Simulation summary

F-43m AlP containing 3.8×10²⁰ cm⁻³ of C_P defects (1.56% of P sites) (periodically repeated neutral dopants, lattice constants fixed at the undoped r2SCAN values, no SOC) was studied in r²SCAN (remark: not checked against measurements), where its energy shift of the top of the valence band on doping, with the cores of the host atoms lined up equals 0.042 eV, its Bloch spectral weight of the VB edge equals 99 %, its fraction of the valence band edge state on carbon equals 1.5 %, its host-core-aligned shift of the conduction band minimum (CBM) with doping equals 0.033 eV, its CBM spectral weight equals 100 % and its C-projected weight of the conduction-band edge equals 0.3 %.
Within r²SCAN, Si3Ge:Sb (P-4m2, [Sb] = 1.9×10²⁰ cm⁻³, 0.521% of Si sites) (ordered (non-random) alloy, ordered array of neutral dopants, site adjacent to 2 Si and 2 Ge atoms, undoped-host r2SCAN cell, site point group C2v, SOC off) (remark: not checked against measurements; another form is close in energy, and other methods may prefer it) is found to have an energy shift of the top of the valence band on doping, with the cores of the host atoms lined up of -0.009 eV, a Bloch spectral weight of the VB edge of 99 %, a fraction of the valence band edge state on antimony of 0.5 %, a host-core-aligned shift of the conduction band minimum (CBM) with doping of -0.022 eV, a CBM spectral weight of 100 % and a Sb-projected weight of the conduction-band edge of 1.1 %.
γ-InSe (R3m) with As on 6.25% of the Se sites (1.1×10²¹ cm⁻³) (bulk layered crystal, periodic array of neutral dopants, site beside 3 In (in its layer's lower half, along z), at the undoped r2SCAN+rVV10 lattice, site symmetry 3m, no spin-orbit coupling) was studied in r2SCAN on r2SCAN+rVV10 geometries (remark: not checked against measurements; another form is close in energy, and other methods may prefer it), where its energy shift of the top of the valence band on doping, with the cores of the host atoms lined up equals 0.223 eV, its Bloch spectral weight of the VB edge equals 93 %, its fraction of the valence band edge state on arsenic equals 8.3 %, its host-core-aligned shift of the conduction band minimum (CBM) with doping equals 0.091 eV, its CBM spectral weight equals 95 % and its As-projected weight of the conduction-band edge equals 1.5 %.
rutile GeO2:Si (P42/mnm) with Si_Ge on 4.17% of Ge sites, 1.5×10²¹ cm⁻³ (periodically repeated neutral dopants, lattice constants fixed at the undoped r2SCAN values, no SOC) was studied in r²SCAN (remark: not checked against measurements), where its energy shift of the top of the valence band on doping, with the cores of the host atoms lined up equals 0.028 eV, its Bloch spectral weight of the VB edge equals 99 %, its fraction of the valence band edge state on silicon equals 0.0 %, its host-core-aligned shift of the conduction band minimum (CBM) with doping equals 0.030 eV, its CBM spectral weight equals 99 % and its Si-projected weight of the conduction-band edge equals 1.1 %.
F-43m AlAs containing 6.8×10²⁰ cm⁻³ of Te_As defects (3.12% of As sites) (periodically repeated neutral dopants, lattice constants fixed at the undoped r2SCAN values, no SOC) was studied in TASK on r2SCAN geometries (remark: not checked against measurements), where its energy shift of the top of the valence band on doping, with the cores of the host atoms lined up equals -0.051 eV, its Bloch spectral weight of the VB edge equals 100 %, its fraction of the valence band edge state on tellurium equals 2.6 %, its host-core-aligned shift of the conduction band minimum (CBM) with doping equals -0.093 eV, its CBM spectral weight equals 100 % and its Te-projected weight of the conduction-band edge equals 2.8 %.
Within LAK on r2SCAN geometries, cubic SrTiO3 (Pm-3m) containing 2.1×10²¹ cm⁻³ substitutional Nb on Ti sites (12.5% site fraction) (periodically repeated neutral dopants, lattice constants fixed at the undoped r2SCAN values, no SOC) (remark: not checked against measurements; forms that distort the whole host were lower) is found to have an energy shift of the top of the valence band on doping, with the cores of the host atoms lined up of -0.166 eV, a Bloch spectral weight of the VB edge of 99 %, a fraction of the valence band edge state on niobium of 0.0 %, a host-core-aligned shift of the conduction band minimum (CBM) with doping of -0.024 eV, a CBM spectral weight of 87 % and a Nb-projected weight of the conduction-band edge of 19 %.
Within LAK on r2SCAN geometries, Hf-doped anatase TiO2 (I41/amd) with 3.12% of the Ti sites substituted (9.1×10²⁰ cm⁻³) (periodically repeated neutral dopants, lattice constants fixed at the undoped r2SCAN values, no SOC) (remark: not checked against measurements) is found to have an energy shift of the top of the valence band on doping, with the cores of the host atoms lined up of -0.010 eV, a Bloch spectral weight of the VB edge of 99 %, a fraction of the valence band edge state on hafnium of 0.2 %, a host-core-aligned shift of the conduction band minimum (CBM) with doping of 0.022 eV, a CBM spectral weight of 97 % and a Hf-projected weight of the conduction-band edge of 0.4 %.
MgZnO2, Pmc2₁ phase, with 12.5% of Mg replaced by Sn (2.6 × 10^21 cm^-3) (chemically ordered alloy, periodic neutral impurities, r2SCAN lattice of the undoped host, spin-orbit coupling neglected) was studied in LAK on r2SCAN geometries (remark: not checked against measurements; the host is distorted throughout the cell), where its energy shift of the top of the valence band on doping, with the cores of the host atoms lined up equals -0.067 eV, its Bloch spectral weight of the VB edge equals 81 % and its fraction of the valence band edge state on tin equals 0.1 %.
cubic SrTiO3 (Pm-3m) containing 1.0×10²¹ cm⁻³ substitutional Hf on Ti sites (6.25% site fraction) (periodically repeated neutral dopants, lattice constants fixed at the undoped r2SCAN values, no SOC) was studied in TASK on r2SCAN geometries (remark: not checked against measurements; forms that distort the whole host were lower), where its energy shift of the top of the valence band on doping, with the cores of the host atoms lined up equals -0.021 eV, its Bloch spectral weight of the VB edge equals 100 %, its fraction of the valence band edge state on hafnium equals 0.0 %, its host-core-aligned shift of the conduction band minimum (CBM) with doping equals 0.044 eV, its CBM spectral weight equals 83 % and its Hf-projected weight of the conduction-band edge equals 0.4 %.
InN (P63mc) with Se on 6.25% of the N sites (2.0×10²¹ cm⁻³) (periodic array of neutral dopants, at the undoped r2SCAN lattice, no spin-orbit coupling) was studied in TASK on r2SCAN geometries (remark: not checked against measurements), where its energy shift of the top of the valence band on doping, with the cores of the host atoms lined up equals -0.061 eV, its Bloch spectral weight of the VB edge equals 93 %, its fraction of the valence band edge state on selenium equals 3.0 %, its host-core-aligned shift of the conduction band minimum (CBM) with doping equals -0.113 eV, its CBM spectral weight equals 93 % and its Se-projected weight of the conduction-band edge equals 1.4 %.
2H-MoSe2 (P63/mmc) with a substitutional S_Se density of 6.7×10²⁰ cm⁻³ (2.08% of the Se sublattice) (neutral dopants periodically arranged in the layered bulk, cell fixed to the undoped r2SCAN+rVV10 one, spin-orbit interaction omitted) was studied in LAK on r2SCAN+rVV10 geometries (remark: not checked against measurements), where its energy shift of the top of the valence band on doping, with the cores of the host atoms lined up equals 0.007 eV, its Bloch spectral weight of the VB edge equals 100 %, its fraction of the valence band edge state on sulfur equals 0.7 %, its host-core-aligned shift of the conduction band minimum (CBM) with doping equals 0.006 eV, its CBM spectral weight equals 99 % and its S-projected weight of the conduction-band edge equals 0.4 %.
cubic SrTiO3 (Pm-3m) containing 1.0×10²¹ cm⁻³ substitutional Nb on Ti sites (6.25% site fraction) (periodically repeated neutral dopants, lattice constants fixed at the undoped r2SCAN values, no SOC) was studied in LAK on r2SCAN geometries (remark: not checked against measurements; forms that distort the whole host were lower), where its energy shift of the top of the valence band on doping, with the cores of the host atoms lined up equals -0.071 eV, its Bloch spectral weight of the VB edge equals 99 %, its fraction of the valence band edge state on niobium equals 0.0 %, its host-core-aligned shift of the conduction band minimum (CBM) with doping equals 0.020 eV, its CBM spectral weight equals 98 % and its Nb-projected weight of the conduction-band edge equals 6.6 %.
Within LAK on r2SCAN geometries, cubic SrTiO3 (Pm-3m) containing 2.1×10²¹ cm⁻³ substitutional Sn on Ti sites (12.5% site fraction) (periodically repeated neutral dopants, lattice constants fixed at the undoped r2SCAN values, no SOC) (remark: not checked against measurements; forms that distort the whole host were lower) is found to have an energy shift of the top of the valence band on doping, with the cores of the host atoms lined up of -0.054 eV, a Bloch spectral weight of the VB edge of 100 %, a fraction of the valence band edge state on tin of 0.0 %, a host-core-aligned shift of the conduction band minimum (CBM) with doping of 0.064 eV, a CBM spectral weight of 61 % and a Sn-projected weight of the conduction-band edge of 0.0 %.
P63mc 4H-SiC with 1.56% substitution of Si by Pb (7.6×10²⁰ cm⁻³) (ordered neutral h-site dopants, 4 C neighbors, undoped-host lattice (r2SCAN), site sym. 3m, w/o SOC) was studied in LAK on r2SCAN geometries (remark: not checked against measurements; another form is close in energy, and other methods may prefer it), where its energy shift of the top of the valence band on doping, with the cores of the host atoms lined up equals 0.041 eV, its Bloch spectral weight of the VB edge equals 87 %, its fraction of the valence band edge state on lead equals 3.3 %, its host-core-aligned shift of the conduction band minimum (CBM) with doping equals 0.012 eV, its CBM spectral weight equals 92 % and its Pb-projected weight of the conduction-band edge equals 1.0 %.
Within TASK on r2SCAN geometries, α-Ga2O3 (R-3c) doped with Cl on 1.04% of the O sites (6.5×10²⁰ cm⁻³) (periodically repeated neutral dopants, lattice constants fixed at the undoped r2SCAN values, no SOC) (remark: not checked against measurements) is found to have an energy shift of the top of the valence band on doping, with the cores of the host atoms lined up of -0.011 eV, a Bloch spectral weight of the VB edge of 98 %, a fraction of the valence band edge state on chlorine of 0.7 %, a host-core-aligned shift of the conduction band minimum (CBM) with doping of -0.009 eV, a CBM spectral weight of 99 % and a Cl-projected weight of the conduction-band edge of 0.5 %.
Within TASK on r2SCAN+rVV10 geometries, 2H-WS2 (P63/mmc) with a substitutional Zr_W density of 7.7×10²⁰ cm⁻³ (4.17% of the W sublattice) (neutral dopants periodically arranged in the layered bulk, cell fixed to the undoped r2SCAN+rVV10 one, spin-orbit interaction omitted) (remark: not checked against measurements; its carriers just fill a band of the ordered array, and might be free in a random alloy) is found to have an energy shift of the top of the valence band on doping, with the cores of the host atoms lined up of 0.156 eV, a Bloch spectral weight of the VB edge of 87 %, a fraction of the valence band edge state on zirconium of 3.6 %, a host-core-aligned shift of the conduction band minimum (CBM) with doping of 0.040 eV, a CBM spectral weight of 94 % and a Zr-projected weight of the conduction-band edge of 0.4 %.
Within r²SCAN, 3C-SiC:Ti (F-43m, [Ti] = 1.5×10²¹ cm⁻³, 3.12% of Si sites) (periodically repeated neutral dopants, lattice constants fixed at the undoped r2SCAN values, no SOC) (remark: not checked against measurements) is found to have an energy shift of the top of the valence band on doping, with the cores of the host atoms lined up of -0.102 eV, a Bloch spectral weight of the VB edge of 97 %, a fraction of the valence band edge state on titanium of 2.6 %, a host-core-aligned shift of the conduction band minimum (CBM) with doping of 0.009 eV, a CBM spectral weight of 91 % and a Ti-projected weight of the conduction-band edge of 6.5 %.
F-43m AlSb with [Sn_Al] = 1.1×10²¹ cm⁻³ (6.25% of Al sites) (periodic doping, neutral charge state, lattice vectors held at pristine r2SCAN+rVV10 values, SOC off) was studied in r²SCAN (remark: not checked against measurements; its carriers are neither clearly free nor bound), where its energy shift of the top of the valence band on doping, with the cores of the host atoms lined up equals -0.043 eV, its Bloch spectral weight of the VB edge equals 98 % and its fraction of the valence band edge state on tin equals 1.7 %.
AlP (F-43m) with C on 3.12% of the Al sites (7.6×10²⁰ cm⁻³) (periodic array of neutral dopants, at the undoped r2SCAN lattice, no spin-orbit coupling) was studied in TASK on r2SCAN geometries (remark: not checked against measurements), where its energy shift of the top of the valence band on doping, with the cores of the host atoms lined up equals 0.046 eV, its Bloch spectral weight of the VB edge equals 97 %, its fraction of the valence band edge state on carbon equals 0.4 %, its VBM exchange splitting ΔEex (minority − majority) equals 0.018 eV, its host-core-aligned shift of the conduction band minimum (CBM) with doping equals 0.000 eV and its CBM spectral weight equals 93 %.
InGaZnO4 (R3m) with Sc on 6.25% of the Ga sites (7.7×10²⁰ cm⁻³) (crystal with Ga and Zn in separate layers, periodic array of neutral dopants, at the undoped r2SCAN lattice, no spin-orbit coupling) was studied in r²SCAN (remark: not checked against measurements), where its energy shift of the top of the valence band on doping, with the cores of the host atoms lined up equals 0.001 eV, its Bloch spectral weight of the VB edge equals 99 %, its fraction of the valence band edge state on scandium equals 0.1 %, its host-core-aligned shift of the conduction band minimum (CBM) with doping equals 0.078 eV, its CBM spectral weight equals 98 % and its Sc-projected weight of the conduction-band edge equals 0.5 %.
Within TASK on r2SCAN geometries, GaAlAs2:Mg (P-4m2, [Mg] = 6.8×10²⁰ cm⁻³, 6.25% of Ga sites) (chemically ordered alloy, periodic neutral impurities, r2SCAN lattice of the undoped host, spin-orbit coupling neglected) (remark: not checked against measurements) is found to have an energy shift of the top of the valence band on doping, with the cores of the host atoms lined up of 0.055 eV, a Bloch spectral weight of the VB edge of 97 %, a fraction of the valence band edge state on magnesium of 0.4 %, a host-core-aligned shift of the conduction band minimum (CBM) with doping of 0.068 eV, a CBM spectral weight of 82 % and a Mg-projected weight of the conduction-band edge of 0.1 %.
Cl-doped 2H-MoS2 (P63/mmc, 6.25% of S sites substituted, 2.3×10²¹ cm⁻³) (bulk vdW solid, neutral dopant array, undoped-host lattice parameters from r2SCAN+rVV10, site point group 3m, SOC off) was studied in LAK on r2SCAN+rVV10 geometries (remark: not checked against measurements; another form is close in energy, and other methods may prefer it; its carriers are neither clearly free nor bound), where its energy shift of the top of the valence band on doping, with the cores of the host atoms lined up equals -0.063 eV, its Bloch spectral weight of the VB edge equals 97 %, its fraction of the valence band edge state on chlorine equals 0.5 % and its VBM exchange splitting ΔEex (minority − majority) equals 0.084 eV.
cubic SrTiO3 (Pm-3m) containing 1.0×10²¹ cm⁻³ substitutional W on Ti sites (6.25% site fraction) (periodically repeated neutral dopants, lattice constants fixed at the undoped r2SCAN values, no SOC) was studied in r²SCAN (remark: not checked against measurements), where its energy shift of the top of the valence band on doping, with the cores of the host atoms lined up equals -0.112 eV, its Bloch spectral weight of the VB edge equals 98 %, its fraction of the valence band edge state on tungsten equals 0.0 %, its host-core-aligned shift of the conduction band minimum (CBM) with doping equals -0.045 eV, its CBM spectral weight equals 82 % and its W-projected weight of the conduction-band edge equals 16 %.
F-43m BP with [Sn_B] = 2.7×10²¹ cm⁻³ (6.25% of B sites) (periodically repeated neutral dopants, lattice constants fixed at the undoped r2SCAN values, no SOC) was studied in HSE06 on r2SCAN geometries (remark: not checked against measurements), where its energy shift of the top of the valence band on doping, with the cores of the host atoms lined up equals 0.076 eV, its Bloch spectral weight of the VB edge equals 88 %, its fraction of the valence band edge state on tin equals 7.1 %, its host-core-aligned shift of the conduction band minimum (CBM) with doping equals -0.286 eV, its CBM spectral weight equals 88 % and its Sn-projected weight of the conduction-band edge equals 11 %.
GaN in the P63mc structure containing 6.1×10²⁰ chlorine impurities per cubic centimeter on 1.39% of the nitrogen lattice positions (periodically repeated neutral dopants, lattice constants fixed at the undoped r2SCAN values, no SOC) was studied in r²SCAN (remark: not checked against measurements), where its energy shift of the top of the valence band on doping, with the cores of the host atoms lined up equals -0.049 eV, its Bloch spectral weight of the VB edge equals 98 %, its fraction of the valence band edge state on chlorine equals 0.1 %, its host-core-aligned shift of the conduction band minimum (CBM) with doping equals -0.075 eV, its CBM spectral weight equals 98 % and its Cl-projected weight of the conduction-band edge equals 0.4 %.
F-43m ZnTe containing 5.6×10²⁰ cm⁻³ of I_Te defects (3.12% of Te sites) (periodic doping, neutral charge state, lattice vectors held at pristine r2SCAN+rVV10 values, SOC off) was studied in TASK on r2SCAN geometries (remark: not checked against measurements), where its energy shift of the top of the valence band on doping, with the cores of the host atoms lined up equals -0.074 eV, its Bloch spectral weight of the VB edge equals 98 %, its fraction of the valence band edge state on iodine equals 0.9 %, its host-core-aligned shift of the conduction band minimum (CBM) with doping equals -0.097 eV, its CBM spectral weight equals 96 % and its I-projected weight of the conduction-band edge equals 1.8 %.
2H-MoSe2 (P63/mmc) with a substitutional Sb_Se density of 6.7×10²⁰ cm⁻³ (2.08% of the Se sublattice) (neutral dopants periodically arranged in the layered bulk, cell fixed to the undoped r2SCAN+rVV10 one, spin-orbit interaction omitted) was studied in TASK on r2SCAN+rVV10 geometries (remark: not checked against measurements), where its energy shift of the top of the valence band on doping, with the cores of the host atoms lined up equals 0.071 eV, its Bloch spectral weight of the VB edge equals 96 %, its fraction of the valence band edge state on antimony equals 3.0 %, its host-core-aligned shift of the conduction band minimum (CBM) with doping equals 0.014 eV, its CBM spectral weight equals 97 % and its Sb-projected weight of the conduction-band edge equals 0.3 %.
Within HSE06 on r2SCAN geometries, the P-4m2 phase of GaAlAs2 in which magnesium substitutes for 12.5% of the aluminum atoms (1.4×10²¹ dopants per cm³) (chemically ordered alloy, periodic neutral impurities, r2SCAN lattice of the undoped host, spin-orbit coupling neglected) (remark: not checked against measurements) is found to have an energy shift of the top of the valence band on doping, with the cores of the host atoms lined up of 0.114 eV, a Bloch spectral weight of the VB edge of 96 %, a fraction of the valence band edge state on magnesium of 0.9 %, a host-core-aligned shift of the conduction band minimum (CBM) with doping of 0.055 eV, a CBM spectral weight of 99 % and a Mg-projected weight of the conduction-band edge of 0.2 %.
Within LAK on r2SCAN+rVV10 geometries, 2H-MoS2 (P63/mmc) with V on 3.12% of the Mo sites (5.8×10²⁰ cm⁻³) (bulk layered crystal, periodic array of neutral dopants, at the undoped r2SCAN+rVV10 lattice, no spin-orbit coupling) (remark: not checked against measurements) is found to have an energy shift of the top of the valence band on doping, with the cores of the host atoms lined up of 0.075 eV, a Bloch spectral weight of the VB edge of 97 %, a fraction of the valence band edge state on vanadium of 5.0 %, a host-core-aligned shift of the conduction band minimum (CBM) with doping of 0.032 eV, a CBM spectral weight of 98 % and a V-projected weight of the conduction-band edge of 1.3 %.
Within LAK on r2SCAN geometries, BAs (F-43m) with a substitutional zinc concentration of 2.3×10²¹ cm⁻³ (6.25% of the boron sublattice) (periodic charge-neutral doping, pristine r2SCAN lattice constants, SOC not included) (remark: not checked against measurements) is found to have an energy shift of the top of the valence band on doping, with the cores of the host atoms lined up of 0.428 eV, a Bloch spectral weight of the VB edge of 80 %, a fraction of the valence band edge state on zinc of 8.3 %, a host-core-aligned shift of the conduction band minimum (CBM) with doping of 0.156 eV, a CBM spectral weight of 95 % and a Zn-projected weight of the conduction-band edge of 3.4 %.
Within TASK on r2SCAN geometries, GaAs (F-43m) with Hf on 3.12% of the Ga sites (6.9×10²⁰ cm⁻³) (periodic array of neutral dopants, at the undoped r2SCAN lattice, no spin-orbit coupling) (remark: not checked against measurements) is found to have an energy shift of the top of the valence band on doping, with the cores of the host atoms lined up of -0.102 eV, a Bloch spectral weight of the VB edge of 95 %, a fraction of the valence band edge state on hafnium of 2.6 %, a VBM exchange splitting ΔEex (minority − majority) of 0.016 eV, a host-core-aligned shift of the conduction band minimum (CBM) with doping of 0.026 eV and a CBM spectral weight of 89 %.
Within LAK on r2SCAN geometries, 1.56 at.% Cd-substituted Ge (Fd-3m, impurity density 6.8×10²⁰ cm⁻³) (neutral dopants arranged periodically, fixed undoped r2SCAN cell, without spin-orbit interaction, Ec evaluated at L) (remark: not checked against measurements) is found to have an energy shift of the top of the valence band on doping, with the cores of the host atoms lined up of 0.306 eV, a Bloch spectral weight of the VB edge of 77 %, a fraction of the valence band edge state on cadmium of 7.0 %, a host-core-aligned shift of the conduction band minimum (CBM) with doping of 0.069 eV, a CBM spectral weight of 92 % and a Cd-projected weight of the conduction-band edge of 0.3 %.